{"compound": "tetragonal intermetallic Nb2Pd9Bi", "space_group": "#123", "method": "HSE12s", "electronic DOS in a window of about ±0.4 eV centered on the Fermi energy [states/eV per atom]": 0.459}
{"compound": "Cr3Si-type AlNb3", "system": "palladium at the aluminum position (Pd_Al), 1 in 16", "method": "AM05", "remark": "doubtful: it includes the strain energy of another functional's geometry", "substitution energy [eV]": -0.22}
{"compound": "tetragonal Ag2KPSe4", "space_group": "#121", "system": "(100) facet, 10.3 Å film", "method": "r²SCAN", "IP [eV]": 4.80}
{"compound": "orthorhombic intermetallic Mg8Au3Sn2", "space_group": "#65", "system": "(010) facet, 13.7 Å film", "method": "GGA-PBEsol", "WF [eV]": 4.40}
{"compound": "tetragonal beryllium nickel silicide BeNi2Si", "space_group": "#123", "method": "r2SCAN+rVV10", "electronic DOS in a window of about ±0.4 eV centered on the Fermi energy [states/eV per atom]": 0.431}
{"compound": "triclinic cadmium mercury zinc selenide CdHgZn2Se4", "space_group": "#1", "system": "neutral mercury vacancy (V_Hg), 32-atom cell, from the pure elements", "method": "rMS-RPBEl", "remark": "doubtful: it includes the strain energy of another functional's geometry", "E_form [eV]": 1.84}
{"compound": "hexagonal intermetallic Pt2Sn3", "space_group": "#194", "system": "aluminum at the tin position (Al_Sn) (10-fold site), 4.17% Al", "method": "HLE17", "electronic DOS in a window of about ±0.4 eV centered on the Fermi energy [states/eV per atom]": 0.345}
{"compound": "orthorhombic cesium sodium copper oxide CsNa2CuO2", "space_group": "#69", "method": "HSE06", "median ħω of optical transitions [eV]": 7.710}
{"compound": "SnAsSe3", "space_group": "P63mc", "method": "r2SCAN+D3(BJ)", "formation energy from the elements [eV per atom]": -0.23}
{"compound": "Cu3PS4", "space_group": "I-42m", "system": "As substituting for P, 1 in 4", "method": "SevenNet-0+D3(BJ) (machine-learned potential)", "substitution energy [eV]": 0.73}
{"compound": "RhZn2Ga", "space_group": "P63/mmc", "system": "(0001) surface, 4.0 Å film", "method": "PBEsol+DMFT", "largest persistent d-electron local moment in the paramagnet [Bohr magnetons]": 0.012, "max. instantaneous d moment [Bohr magnetons]": 1.050, "quasiparticle mass renormalization": 1.034}
{"compound": "Cd2Zn3S2Se3", "space_group": "R3m", "system": "(11-20) surface, 8.0 Å film", "method": "GGA-PBEsol", "γ_surf [J/m²]": 0.35}
{"compound": "monoclinic scandium gallium aluminum nitride Sc2GaAl5N8", "space_group": "#8", "system": "neutral aluminum vacancy (V_Al) (site 3 of 4), 32-atom cell, from the pure elements", "method": "MACE-MPA-0 (machine-learned potential)", "E_form [eV]": 7.65}
{"compound": "monoclinic iridium cobalt telluride IrCo3Te8", "space_group": "#12", "method": "r2SCAN+rVV10", "lattice parameter a [Å]": 11.01, "b [Å]": 7.600, "c lattice constant [Å]": 8.587, "density [g/cm^3]": 8.367, "⟨dNN⟩ [Å]": 2.551, "angle β between the conventional lattice vectors a and c [deg]": 129.9}
{"compound": "trigonal Ba2SH2", "space_group": "#164", "system": "(11-20) facet, 8.9 Å film", "method": "r²SCAN", "γ_surf [J/m²]": 0.54}
{"compound": "tetragonal zirconium rhodium germanide Zr4RhGe", "space_group": "#97", "system": "(100) facet, 13.1 Å film", "method": "GGA-PBEsol", "γ_surf [J/m²]": 2.16}
{"compound": "monoclinic Sc4BBrCl4", "space_group": "#12", "system": "(010) facet, 5.3 Å film", "method": "r2SCAN+SOC", "WF [eV]": 2.61}
{"compound": "rhombohedral CaGe2As2", "space_group": "#166", "system": "sheet, 3 layers", "method": "HSEsol", "remark": "doubtful: the gap is so narrow that the bands may be crossed or inverted", "calculated smallest direct gap [eV]": 0.263}
{"compound": "cubic intermetallic Ti3Sn", "space_group": "#221", "system": "arsenic at the titanium position (As_Ti), 1 in 24", "method": "GGA-PBEsol", "electronic DOS in a window of about ±0.4 eV centered on the Fermi energy [states/eV per atom]": 1.321}
{"compound": "orthorhombic silver tin titanium sulfide Ag2SnTiS4", "space_group": "#31", "system": "bismuth at the tin position (Bi_Sn), 1 in 4", "method": "GGA-PBEsol", "substitution energy [eV]": 0.83}
{"compound": "Ta2Se", "space_group": "P4/nmm", "system": "N substituting for Se, 1 in 8", "method": "r2SCAN+rVV10", "electronic DOS in a window of about ±0.4 eV centered on the Fermi energy [states/eV per atom]": 0.463}
{"compound": "rhombohedral intermetallic Mg4Au2In", "space_group": "#166", "method": "r²SCAN", "electronic DOS in a window of about ±0.4 eV centered on the Fermi energy [states/eV per atom]": 0.311}
{"compound": "triclinic barium iridium oxide BaIrO5", "space_group": "#2", "system": "(001) facet, 13.2 Å film", "method": "vdW-DF-cx", "WF [eV]": 4.39}
{"compound": "trigonal intermetallic SrCa3Cu4", "space_group": "#156", "system": "(11-20) facet, 4.2 Å film", "method": "HSE06", "remark": "doubtful", "electronic DOS in a window of about ±0.2 eV centered on the Fermi energy [states/eV per atom]": 0.409}